Crystal; Space group; Method; Fröhlich α (greater of the electron and hole values)
MgI2; Fd-3m; PBEsol's bands and phonons, by Fröhlich's formula; 2.8
MgBe2As2; P-3m1; PBEsol's bands and phonons, by Fröhlich's formula; 0.5
vacancy-ordered double perovskite cesium tellurium chloride; Fm-3m; PBEsol's bands and phonons, by Fröhlich's formula; 7.6
K3InBr3Cl; Pm-3m; PBEsol's bands and phonons, by Fröhlich's formula; 6.1
PbCl2-type barium iodide; -; PBEsol's bands and phonons, by Fröhlich's formula; 7.8